DFT results

Boltzmann equation in PET-MAD, on a structure that the potential relaxed and DFT didn't predicts that Na₇BiMg₂HgTeO₁₂ [P2, monoclinic] (temperature: 300) has a mean lattice thermal conductivity at 300 K by the Boltzmann equation in a learned potential of 1.82 W/(m K), a lattice thermal conductivity in its best direction at 300 K by the Boltzmann equation in a learned potential of 2.30 W/(m K), a lattice thermal conductivity in its worst direction at 300 K by the Boltzmann equation in a learned potential of 1.56 W/(m K), a ratio of the best direction's lattice thermal conductivity to the worst's at 300 K by the Boltzmann equation in a learned potential of 1.48, a mean lattice thermal conductivity with one isotope of each element at 300 K by the Boltzmann equation in a learned potential of 1.82 W/(m K) and a mean width of the phonons, as a share of their frequency, at 300 K by the Boltzmann equation in a learned potential of 3.11 %.